Calculated properties

pristine tungsten (110) substrate, Si atom (in SiH2; bonded to 2 H, and to 3 W of the surface) of the adsorbed product of the step SiH4 → SiH3* + H*, 0.88 nm⁻² coverage | RPBE ΔSCF on r2SCAN+rVV10 geometries (remark: its lab check passed, but had no case like this; the product may have lower forms) | Si 2p3/2 core-level binding energy (CLBE, Fermi-level reference, aligned to one measured peak): 99.72 eV
dehydrated a-SiO2 surface carrying free OH groups (1.4 per nm²) alongside strained, exposed Si atoms, Si atom (bonded to O and 3 C) of intact adsorbed SiMe3(OEt), 0.69 nm⁻² coverage | PBEsol ΔSCF on r2SCAN+rVV10 geometries (remark: its lab check passed, but had no case like this; one small patch, and a learned potential made the glass; the surface is metastable, as it has a lower form) | Si 2p3/2 binding energy (referenced to the vacuum level of the adsorbate-free surface, calibrated to one measured line): 107.46 eV | Si 2p3/2 chemical shift referenced to the substrate's own Si 2p3/2 line: -1.11 eV
bare β-Si3N4(0001), surface Si atom (bonded to 3 N, and to N of the adsorbate; 0.2 Å below the adsorbate-free surface's top heavy atom) beside intact adsorbed SiMe3(NMe2), coverage 0.67 per nm² | r2SCAN ΔSCF on r2SCAN+rVV10 geometries (remark: its lab check passed, but had no case like this; the surface is metastable, as it has a lower form; at best metastable, as a reacted form is lower) | Si 2p3/2 binding energy (referenced to the vacuum level of the adsorbate-free surface, calibrated to one measured line): 106.91 eV | Si 2p3/2 chemical shift referenced to the substrate's own Si 2p3/2 line: 0.10 eV | ΔBE_initial(Si 2p3/2) vs. substrate peak: 0.16 eV | final-state component of the Si 2p3/2 CLS (referenced to the substrate line): -0.06 eV
bare, unpassivated NiSi(010) (space group No. 62, Pnma setting, b shortest), surface Si atom (bonded to 4 Ni and Si, and to F of the adsorbate; 0.1 Å above the adsorbate-free surface's top heavy atom; one of 3 alike) beside reacted SF6 (split into F3S (on Ni) and 3 × F (on Si)), 0.89 nm⁻² coverage | PBEsol ΔSCF on r2SCAN+rVV10 geometries (remark: its lab check passed, but had no case like this; the thin slab distorts; the surface is metastable, as it has a lower form; other products may be lower) | Si 2p3/2 core-level binding energy (CLBE, Fermi-level reference, aligned to one measured peak): 100.19 eV | Si 2p3/2 chemical shift referenced to the substrate's own Si 2p3/2 line: 0.43 eV
clean C54-TiSi2(001), surface Si atom (bonded to H, Si and 4 Ti; level with the adsorbate-free surface's top heavy atom) beside reacted H2S (split into SH (on Si and Ti) and H (on Si and Ti)), 0.64 nm⁻² coverage | RPBE ΔSCF on r2SCAN+rVV10 geometries (remark: its lab check passed, but had no case like this; the thin slab distorts; the surface is metastable, as it has a lower form; other products may be lower) | Si 2p3/2 core-level binding energy (CLBE, Fermi-level reference, aligned to one measured peak): 99.57 eV | Si 2p3/2 chemical shift referenced to the substrate's own Si 2p3/2 line: 0.49 eV
clean (100) surface of silicon with p(2×2) ordering of buckled dimers, Si atom (bonded to 2 Cl, and to 2 Si of the surface) of intact adsorbed SiCl2, 0.85 nm⁻² coverage | PBEsol ΔSCF on r2SCAN+rVV10 geometries (remark: its lab check passed, but had no case like this; at best metastable, as a reacted form is lower) | Si 2p3/2 binding energy (referenced to the vacuum level of the adsorbate-free surface, calibrated to one measured line): 106.00 eV | Si 2p3/2 chemical shift referenced to the substrate's own Si 2p3/2 line: 1.66 eV
Si-terminated bare CoSi2(111) surface (outermost trilayer Si-Co-Si), surface Si atom (bonded to 3 Co and Si, and to Cl and Mo of the adsorbate; 0.1 Å above the adsorbate-free surface's top heavy atom) beside reacted MoCl5 (split into Cl3Mo (on Co and Si), Cl (on Co and Si) and Cl (on Si)), 0.91 nm⁻² coverage | PBEsol ΔSCF on r2SCAN+rVV10 geometries (remark: its lab check passed, but had no case like this; other products may be lower) | Si 2p3/2 core-level binding energy (CLBE, Fermi-level reference, aligned to one measured peak): 99.88 eV | Si 2p3/2 chemical shift referenced to the substrate's own Si 2p3/2 line: 0.31 eV
buckled-dimer Si0.5Ge0.5(100)p(2×2) surface without adsorbates, surface Si atom (bonded to Si and 3 Ge; 1.6 Å below the surface's top heavy atom) | HSE06 ΔSCF on r2SCAN+rVV10 geometries (remark: one random arrangement of the alloy) | Si 2p3/2 core ionization energy (vacuum-level reference, calibrated using one measured peak): 104.20 eV | Si 2p3/2 chemical shift referenced to the substrate's own Si 2p3/2 line: -0.02 eV
bare RuAl(110), Si atom (bonded to 3 C and Cl) of intact adsorbed SiMe3Cl, coverage 1.00 per nm² | RPBE ΔSCF on r2SCAN+rVV10 geometries (remark: its lab check passed, but had no case like this; at best metastable, as a reacted form is lower; the hole is probably overscreened in this small cell) | Si 2p3/2 core-level binding energy (CLBE, Fermi-level reference, aligned to one measured peak): 101.38 eV
amorphous InGaZnO4 with 6.9 OH groups/nm², Si atom (in ClHSi; bonded to H and Cl, and to 2 O of the surface) of the adsorbed product of the step O-H* + O-SiHCl2* → (O)2SiHCl* + HCl (earlier: SiHCl3 binds at O-H and loses Cl as HCl), 0.86 nm⁻² coverage | r2SCAN ΔSCF on r2SCAN+rVV10 geometries (remark: its lab check passed, but had no case like this; one small patch, and a learned potential made the glass; the surface is metastable, as it has a lower form; the product may have lower forms) | Si 2p3/2 binding energy (referenced to the vacuum level of the adsorbate-free surface, calibrated to one measured line): 106.86 eV
bare MgO(100), Si atom (bonded to 3 H and N, and to O of the surface) of intact adsorbed trisilylamine, coverage 0.71 per nm² | HSE06 ΔSCF on r2SCAN+rVV10 geometries (remark: its lab check passed, but had no case like this; at best metastable, as a reacted form is lower) | Si 2p3/2 binding energy (referenced to the vacuum level of the adsorbate-free surface, calibrated to one measured line): 105.58 eV
Ru(0001) slab with an ordered (2×2) overlayer of O adatoms in threefold hcp positions (¼ monolayer), Si atom (in SiH; bonded to H, and to O and 2 Ru of the surface) of reacted SiH3 (split into SiH2 (on O and Ru) and H (on Ru)), 0.99 nm⁻² coverage | r2SCAN ΔSCF on r2SCAN+rVV10 geometries (remark: its lab check passed, but had no case like this; other products may be lower) | Si 2p3/2 core-level binding energy (CLBE, Fermi-level reference, aligned to one measured peak): 99.73 eV